{"compound": "clean RuAl(110)", "system": "C atom (in CH3S; bonded to 3 H and S) of reacted MeSH (split into CH3S (on Ru) and H (on Ru)), coverage 1.00 per nm²", "method": "RPBE ΔSCF on r2SCAN+rVV10 geometries", "remark": "its lab check passed, but had no case like this; other products may be lower", "EB(C 1s) (EF = 0, calibrated to one experimental line) [eV]": 284.43}
{"compound": "dehydrated amorphous SiO2 with strained, exposed Si sites and 1.4 free OH/nm²", "system": "C atom (bonded to H, C and N; one of 2 alike) of intact adsorbed imidazole, coverage 0.69 per nm²", "method": "PBEsol ΔSCF on r2SCAN+rVV10 geometries", "remark": "its lab check passed, but had no case like this; one small patch, and a learned potential made the glass; the surface is metastable, as it has a lower form", "C 1s core ionization energy (relative to the vacuum level of the surface with no adsorbate, calibrated using one experimental peak) [eV]": 292.65}
{"compound": "bare Si(100) slab with p(2×2) dimer buckling", "system": "C atom (in CH3Cl2Si; bonded to 3 H and Si) of reacted SiMeCl3 (split into CH3Cl2Si (on Si) and Cl (on Si)), coverage 0.85 per nm²", "method": "HSE06 ΔSCF on r2SCAN+rVV10 geometries", "remark": "its lab check passed, but had no case like this; other products may be lower", "C 1s core ionization energy (relative to the vacuum level of the surface with no adsorbate, calibrated using one experimental peak) [eV]": 289.43}
{"compound": "bare alpha-Al2O3 (0001)", "system": "C atom (bonded to 3 H and O) of intact adsorbed SiMe3(OMe), coverage 0.73 per nm²", "method": "HSE06 ΔSCF on r2SCAN+rVV10 geometries", "remark": "its lab check passed, but had no case like this; at best metastable, as a reacted form is lower", "C 1s core ionization energy (relative to the vacuum level of the surface with no adsorbate, calibrated using one experimental peak) [eV]": 292.25}
{"compound": "amorphous Si3N4 with 4.3 NH2 and 4.3 NH per nm²", "system": "C atom (in C6H18HfN3; bonded to 3 H and N; one of 6 alike) of the adsorbed product of the step N-H* + Hf(NMe2)4 → N-Hf(NMe2)3* + HNMe2, coverage 0.86 per nm²", "method": "HSE06 ΔSCF on r2SCAN+rVV10 geometries", "remark": "its lab check passed, but had no case like this; one small patch, and a learned potential made the glass; the surface is metastable, as it has a lower form; the product may have lower forms", "C 1s core ionization energy (relative to the vacuum level of the surface with no adsorbate, calibrated using one experimental peak) [eV]": 289.93}
{"compound": "Mo(110), with half a layer of O in threefold hollows (2×1)", "system": "C atom (in C3H3N2; bonded to H, C and N; one of 2 alike) of reacted imidazole (split into C3H3N2 (on Mo) and H (on Mo)), coverage 0.89 per nm²", "method": "r2SCAN ΔSCF on r2SCAN+rVV10 geometries", "remark": "its lab check passed, but had no case like this; other products may be lower", "EB(C 1s) (EF = 0, calibrated to one experimental line) [eV]": 285.15}
{"compound": "clean Ir(111) surface", "system": "C atom (bonded to 2 H and 2 C; one of 2 alike) of intact adsorbed (1,3-cyclohexadiene)(methylcyclopentadienyl)iridium, coverage 0.98 per nm²", "method": "r2SCAN ΔSCF on r2SCAN+rVV10 geometries", "remark": "its lab check passed, but had no case like this; partly dissociated, with a bond stretched by over 18%; the hole is probably overscreened in this small cell; a charge-transfer final state, so the main line may lie higher", "EB(C 1s) (EF = 0, calibrated to one experimental line) [eV]": 285.42}
{"compound": "clean Ru(0001) surface", "system": "C atom (bonded to 3 H and N; one of 2 alike) of intact adsorbed 1,3-dimethylimidazol-2-ylidene, coverage 0.99 per nm²", "method": "RPBE ΔSCF on r2SCAN+rVV10 geometries", "remark": "its lab check passed, but had no case like this", "EB(C 1s) (EF = 0, calibrated to one experimental line) [eV]": 285.92}
{"compound": "aminated monoclinic HfO2(001), with 3.8 bridging NH2 and 3.8 bridging OH per nm²", "system": "C atom (in C2H3O2; bonded to 3 H and C) of reacted acetic acid (split into C2H3O2 (on Hf) and H (on N)), coverage 0.95 per nm²", "method": "HSE06 ΔSCF on r2SCAN+rVV10 geometries", "remark": "its lab check passed, but had no case like this; the surface is metastable, as it has a lower form; other products may be lower", "C 1s core ionization energy (relative to the vacuum level of the surface with no adsorbate, calibrated using one experimental peak) [eV]": 289.74}
{"compound": "bare amorphous InGaZnO4 substrate", "system": "C atom (bonded to 2 H and 2 C) of intact adsorbed (3-dimethylaminopropyl)dimethylindium, coverage 0.86 per nm²", "method": "PBEsol ΔSCF on r2SCAN+rVV10 geometries", "remark": "its lab check passed, but had no case like this; one small patch, and a learned potential made the glass; partly dissociated, with a bond stretched by over 18%; at best metastable, as a reacted form is lower", "C 1s core ionization energy (relative to the vacuum level of the surface with no adsorbate, calibrated using one experimental peak) [eV]": 290.79}
{"compound": "Si-terminated bare CoSi2(111) surface (outermost trilayer Si-Co-Si)", "system": "C atom (bonded to 2 H, N and C; one of 4 alike) of intact adsorbed Hf(NEtMe)4, coverage 0.91 per nm²", "method": "r2SCAN ΔSCF on r2SCAN+rVV10 geometries", "remark": "its lab check passed, but had no case like this; the hole is probably overscreened in this small cell; a charge-transfer final state, so the main line may lie higher", "EB(C 1s) (EF = 0, calibrated to one experimental line) [eV]": 286.26}
{"compound": "bare monoclinic ZrO2(-111)", "system": "C atom (in C3H9Si; bonded to 3 H and Si; one of 3 alike) of reacted SiMe3(NHSiMe3) (split into C3H9Si (on O) and C3H10NSi (on Zr)), coverage 0.75 per nm²", "method": "HSE06 ΔSCF on r2SCAN+rVV10 geometries", "remark": "its lab check passed, but had no case like this; other products may be lower", "C 1s core ionization energy (relative to the vacuum level of the surface with no adsorbate, calibrated using one experimental peak) [eV]": 289.39}